- Cu (100) contact to 1L SnS2: r2SCAN+rVV10 (remark: the sheet didn't stay whole) unrelaxed work of separation 4.20 J/m², spacing 1.68 Å, work function of the contact 4.62 eV, change of vacuum level on adding the sheet 1.19 eV
- AlN/GaN interface, coherently strained to (0001)-oriented Al0.25Ga0.75N: HSE06 + spin-orbit coupling (remark: this method failed a lab check: barrier for holes) hole barrier from the first layer into the second -0.588 eV [measured: the interface of AlN with GaN: valence band offset = 0.7 eV (GaN's edge is the higher)]